Calculated properties

We ran r2SCAN on SrAg$_2$AsS$_4$ in I222, No. 23 (remark: elastically unstable) and found that its elastic stiffness constant C$_{11}$ is 87.9 GPa, its elastic stiffness constant C$_{12}$ is 41.1 GPa, its elastic stiffness constant C$_{13}$ is 33.6 GPa, its elastic stiffness constant C$_{22}$ is 52.8 GPa, its elastic stiffness constant C$_{23}$ is 29.0 GPa and its elastic stiffness constant C$_{33}$ is 53.2 GPa. We ran r2SCAN on CaYIn in P63/mmc and found that its atomic volume is 29 Å^3/atom. When Sr3Bi2Se6 in R-3m is calculated with r²SCAN+rVV10, the heat of formation is -1.5 eV per atom. When Ba$_2$NpNbO$_6$ in C2/m, No. 12 is calculated with r2SCAN, the Fermi-level DOS including spin-orbit effects is 0.17 per eV per atom. When K4Ce3MnSe8 in R-3m is calculated with r²SCAN+rVV10, the J$_s$ is 0.17 T and the spin polarization of the density of states at the Fermi level is 100 %. We ran r2SCAN on La$_3$Hf$_2$O$_4$N$_3$ in Imm2, No. 44 and found that its avg. Bader vol. (La) is 19.9 Å3, its avg. Bader vol. (Hf) is 10.0 Å3, its avg. Bader vol. (O) is 14.2 Å3 and its avg. Bader vol. (N) is 15.0 Å3. We ran r2SCAN on Bi2CuVO7 in P-1 and found that its bandgap pressure coefficient α$_P$ is -0.6 meV/GPa, its calculated band-gap deformation potential dE_g/d ln V is 0.04 eV, its calculated a$_V$ (lowest direct gap) is 0.55 eV and its bulk modulus of elasticity is 64.6 GPa. When EuCoTeO$_6$ in P-31c, No. 163 is calculated with r²SCAN+U, the hole eff. mass (ab plane) is 8.9 mₑ and the hole eff. mass (c direction) is 19 mₑ. We ran r2SCAN on La$_2$AgAl$_4$Ge$_3$ in P-4m2, No. 115 and found that its electron occupation of the 5d subshell per lanthanum atom is 2.3, its occupied La 5d band center relative to the Fermi level is -2.53 eV, its electron occupation of the 4f subshell per lanthanum atom is 0.2, its occupied La 4f band center relative to the Fermi level is -1.56 eV, its electron occupation of the 4d subshell per silver atom is 9.7 and its occupied Ag 4d band center relative to the Fermi level is -5.91 eV. We ran r2SCAN on Ti$_4$FeIr$_5$ in P4/mmm, No. 123 and found that its ratio of absorption cross-section to particle volume for a small sphere suspended in water at wavelengths of 400 to 700 nm is 8.0 μm²/μm³ and its ratio of absorption cross-section to particle volume for a small sphere suspended in water at wavelengths of 700 to 1350 nm is 5.7 μm²/μm³. We ran r2SCAN on Mn$_2$RhPd in Cmmm, No. 65 and found that its V$_{zz}$(Pd) is 2.62 ×10²¹ V/m², its palladium electric field gradient (EFG) asymmetry parameter is 0.88, its magnitude of the Pd quadrupole coupling constant is 41.8 MHz and its position of the highest-frequency peak in the palladium NQR spectrum is 11.3 MHz. When PdNb4Se8 in P63/mmc is calculated with r2SCAN, the ρλ along the worst axis is 31.1 ×10⁻¹⁶ Ω m². We ran r²SCAN+rVV10 on Y$_6$Bi$_2$SbTe$_3$ in C2/m, No. 12 and found that its minimum yttrium–antimony bond distance d$_{min}$ is 3.03 Å, its minimum yttrium–bismuth bond distance d$_{min}$ is 3.09 Å and its minimum yttrium–tellurium bond distance d$_{min}$ is 3.11 Å. We ran r2SCAN on Ca$_4$Cu$_3$Si in Pmm2, No. 25 and found that its atomic volume is 24 Å^3/atom. We ran r2SCAN on ScNbRh2Bi2 in Pmn21 and found that its magnitude of the Nb quadrupole coupling constant is 8.01 MHz and its position of the highest-frequency peak in the niobium NQR spectrum is 1.24 MHz. When C$_{12}$H$_{12}$N$_6$O$_2$ in P2$_1$/c, No. 14 is calculated with r²SCAN+rVV10, the density-of-states mass of conduction electrons is 3.1 mₑ, the conduction-band effective DOS at 300 K is 1.4e+20 cm⁻³, the energy separation between the two lowest conduction bands is 0.00 eV, the hole effective mass is 8.5 mₑ, the m*$_{DOS}$,h is 10 mₑ and the effective density of states at the valence band edge at 300 K is 8.1e+20 cm⁻³.